DFT results

Formula; Symmetry; Case; Method; Result
Pb4ZrTi3O12; I4mm; -; HSE06; "crystal density 7.55 g/cm3; E_compound − E_competing phases 23 meV/atom"
LiP5; Amm2; -; r²SCAN; net magnetic moment μ 0.00 μB per atom
Mg2RuH6; Fm-3m; -; r2SCAN+rVV10; "crystal density 3.62 g/cm3; E_compound − E_competing phases -103 meV/atom; E_coh 3.11 eV per atom"
B2 SrCd; -; spin polarization neglected; r²SCAN; "crystal density 5.04 g/cm3; E_coh 1.77 eV per atom; D(E_F) 0.707 per eV per atom"